Simulation summary

## gaseous MoH2⁺, sextet, rearranged, cation of: molybdenum dihydride
ωB97X-D3(BJ) results
Hirshfeld charge on the Mo atom: 0.84 e
Hirshfeld charge on each H atom: 0.08 e
Hirshfeld spin population on the Mo atom: 4.89
Hirshfeld spin population on each H atom: 0.06

## SiICH3* → CH3* + SiI* on Si-terminated NbSi2(10-12)
optB88-vdW//rev-vdW-DF2 results
remark: not checked against measurements; a pose with a barely broken bond is lower
reaction energy (each species adsorbed separately): -0.47 eV

## bare TiN(100), reaction RuO4 → RuO3* + O* at a full inhibitor layer of HCOOH (bound by HCOOH → CHO2* + ½ H2; 5.6 per nm²), 1.78 nm² cell
r²SCAN+rVV10 results
remark: not checked against measurements; a product has no bond to the surface, and might desorb
reaction energy (from the separated reactants to the adsorbed products): -0.28 eV

## CpTiCl3* + AlH(CH3)2* → CpTiCl2* + AlH(CH3)2Cl* on the Al-terminated γ-TiAl(110) surface
harmonic transition-state theory on r²SCAN+rVV10//rev-vdW-DF2 results
remark: the same calculation in rev-vdW-DF2 missed its lab check on barriers; a bond is so stretched that an adsorbate may be little more than its pieces; the energy of spin polarization is rev-vdW-DF2's; DFT didn't follow the whole path; the slab's lower magnetic state isn't used
log10 of the backward rate constant in s⁻¹ (300 °C, per site at unit coverages): -0.4